Computed values

reduced-density amorphous InGaZnO₄ (ρ = 5.24 g cm⁻³), O atom (bonded to 2 Ga and 1 Zn; 2.69 Å from the defect) at interstitial H (charge +1; as a hydroxyl; nearest metals Ga at 2.4 Å, Ga at 2.5 Å, Ga at 2.5 Å, Ga at 2.6 Å and Zn at 2.8 Å) by r2SCAN (remark: not checked against measurements; a learned potential made the glass; without the cell's charged background, about 0.2 eV higher per unit of positive charge; with the core hole its sign may differ) → initial-state O 1s binding-energy shift (relative to its element's mean in the defect-free film) 0.31 eV, initial-state O 1s binding-energy shift (relative to the same atom without the defect) 0.29 eV